{"formula": "tetragonal Ti2Ni2AlBi intermetallic", "sg": "I-42d", "xc": "DFT-LDA", "CBM effective mass [m_0]": 0.71}
{"formula": "TiBr2", "sg": "Cm", "xc": "r2SCAN+D3(BJ)", "remark": "doubtful", "CBM effective mass [m_0]": 1.09}
{"formula": "monoclinic In4Se3S", "sg": "P2/m", "xc": "DFT-LDA", "CBM effective mass [m_0]": 0.09}
{"formula": "Zn3SnSi2O9", "sg": "C2", "xc": "mBJ", "CBM effective mass [m_0]": 0.60}